In2CO (P3m1, trigonal)
functional: LAK
N(E) within ~0.2 eV of EF: 0.170 states/eV per atom
average band velocity magnitude at EF: 4.256 10⁵ m/s

HfZrC2 (R-3m)
functional: SCAN
N(E) within ~0.2 eV of EF: 0.130 states/eV per atom